DFT results

Compound, Space group, System, Functional, Remark, Result
NbRu2Al intermetallic, No. 225, "(110) surface plane, film thickness 4.3 Å", DFT (PBEsol), -, electronic density of states near the Fermi level (within about 0.2 eV) 0.883 states/eV per atom
marcasite-type copper diselenide(100) slab, -, film thickness 15.0 Å, DFT (PBE), -, electronic density of states near the Fermi level (within about 0.2 eV) 0.446 states/eV per atom
scandium monoselenide, -, "slab cut parallel to the (110) plane, thickness ~12 Å, S replacing the outermost Se atoms", DFT (LDA), -, electronic density of states near the Fermi level (within about 0.2 eV) 0.598 states/eV per atom
RuCu2 intermetallic, No. 139, "(001) surface plane, film thickness 11.6 Å", DFT (PBEsol), -, electronic density of states near the Fermi level (within about 0.2 eV) 0.956 states/eV per atom
Co3Ga, P63/mmc, "(0001) surface, 4.0 Å film", DFT (PBEsol), -, electronic density of states near the Fermi level (within about 0.2 eV) 1.258 states/eV per atom; spin polarisation near the Fermi level -70.40 %; largest atomic spin magnetic moment 1.561 μ_B
iron cobalt oxide (FeCoO4), No. 10, "free-standing 2D crystal, 1-layer", r2SCAN+rVV10, -, electronic density of states near the Fermi level (within about 0.2 eV) 0.260 states/eV per atom; spin polarisation near the Fermi level -98.75 %; largest atomic spin magnetic moment 2.224 μ_B
Pd, Fm-3m, -, revPBE, -, electronic density of states near the Fermi level (within about 0.2 eV) 2.241 states/eV per atom; average band velocity magnitude at E_F 2.737 10⁵ m/s
ZrTiSe3Te, No. 6, "free-standing 2D crystal, thickness of 2 layers", DFT (LDA), "doubtful: differences from other cells or methods may come from unequal k-meshes, smearings or other settings", electronic density of states near the Fermi level (within about 0.2 eV) 0.258 states/eV per atom
titanium niobium nitride (TiNbN2), No. 187, "(11-20) surface plane, film thickness 5.9 Å", DFT (PBE), -, electronic density of states near the Fermi level (within about 0.2 eV) 0.629 states/eV per atom
Hf3ZrCN3(11-20) slab, No. 160, film thickness 4.9 Å, DFT (PBE), -, electronic density of states near the Fermi level (within about 0.2 eV) 0.542 states/eV per atom
nickel cobalt oxide (NiCoO2), No. 166, -, DFT (PBEsol), doubtful, electronic density of states near the Fermi level (within about 0.2 eV) 0.444 states/eV per atom
TlAs, F-43m, -, DFT (r2SCAN), doubtful, electronic density of states near the Fermi level (within about 0.2 eV) 0.050 states/eV per atom
Co2Ag intermetallic, No. 139, -, DFT (PBEsol), -, electronic density of states near the Fermi level (within about 0.2 eV) 0.812 states/eV per atom; average band velocity magnitude at E_F 3.590 10⁵ m/s; spin polarisation near the Fermi level -60.37 %; modulus of rigidity (Hill average) 69.03 GPa; VRH Young's modulus 182.1 GPa; elastic stiffness coefficient c11 263.6 GPa
rocksalt lutetium monoselenide(110) slab, -, film thickness 8.0 Å, PBE+D4, -, electronic density of states near the Fermi level (within about 0.2 eV) 0.568 states/eV per atom
Fe2CoNi intermetallic, No. 63, -, DFT (r2SCAN), -, electronic density of states near the Fermi level (within about 0.2 eV) 0.553 states/eV per atom; spin polarisation near the Fermi level -53.89 %; largest atomic spin magnetic moment 2.980 μ_B
θ-tantalum nitride(11-20) slab, No. 187, film thickness 7.4 Å, r2SCAN+SOC, -, electronic density of states near the Fermi level (within about 0.2 eV) 0.488 states/eV per atom
Pd2GeSi, Pmn21, "(100) surface, 3.5 Å film", DFT (PBE), -, electronic density of states near the Fermi level (within about 0.2 eV) 0.521 states/eV per atom
nickel trialuminide(010) slab, No. 11, film thickness 8.6 Å, WC, doubtful, electronic density of states near the Fermi level (within about 0.2 eV) 0.346 states/eV per atom
yttrium aluminum silicide (YAlSi), No. 63, -, DFT (PBE), -, electronic density of states near the Fermi level (within about 0.2 eV) 0.292 states/eV per atom
MnSb, -, "(10-10) film, about 10 Å thick, with As for the outermost Sb", DFT (r2SCAN), -, electronic density of states near the Fermi level (within about 0.2 eV) 0.371 states/eV per atom; spin polarisation near the Fermi level -7.74 %; largest atomic spin magnetic moment 3.732 μ_B
W3Ge2Si4(001) slab, No. 12, film thickness 9.0 Å, rSCAN, -, electronic density of states near the Fermi level (within about 0.2 eV) 0.462 states/eV per atom
TaW2 intermetallic, No. 69, "(010) surface plane, film thickness 6.9 Å", DFT (PBE), -, electronic density of states near the Fermi level (within about 0.2 eV) 0.928 states/eV per atom
titanium molybdenum carbide (TiMoC), No. 156, -, DFT (PBEsol), -, electronic density of states near the Fermi level (within about 0.2 eV) 0.639 states/eV per atom; average band velocity magnitude at E_F 2.082 10⁵ m/s
manganese iron selenide (MnFeSe2), No. 164, -, DFT (PBE), doubtful, electronic density of states near the Fermi level (within about 0.2 eV) 0.419 states/eV per atom; spin polarisation near the Fermi level 33.67 %